Simulation summary

Task: estimate the PBEsol result for Al4ZnAs4Se(11-20) (space group R3m) (8.0 Å film).
Answer: surface energy per unit area 0.72 J/m^2

Q: What does BLYP give for GaAgSr2(010) (space group Amm2) (6.8 Å film) (remark: doubtful: it includes the strain energy of another functional's geometry)?
A: The surface energy per unit area is 0.59 J/m^2.

Q: What does PET-MAD-S 1.6 (machine-learned potential) give for AuPtTi(110) (space group I4mm) (4.7 Å film)?
A: The surface energy per unit area is 1.47 J/m^2.

Q: What does HSE06 give for InIr4Se8(001) (space group F-43m) (15.9 Å film) (remark: doubtful: it includes the strain energy of another functional's geometry)?
A: The surface energy per unit area is 0.43 J/m^2.

Q: What does PBEsol give for the (100) surface of Ta4Cr (space group I4/m) (7.2 Å film)?
A: The surface energy per unit area is 3.13 J/m^2.

Q: What does PBEsol give for Ag3Pt2(101) (space group I4/mmm) (8.3 Å film)?
A: The surface energy per unit area is 1.47 J/m^2.

Task: estimate the PBEsol result for WVGe4(110) (space group C2/m) (12.2 Å film).
Answer: surface energy per unit area 1.85 J/m^2

Task: estimate the HSE06 result for SnRuCe(001) (space group C2/m) (4.8 Å film) (remark: doubtful: it includes the strain energy of another functional's geometry).
Answer: surface energy per unit area 1.10 J/m^2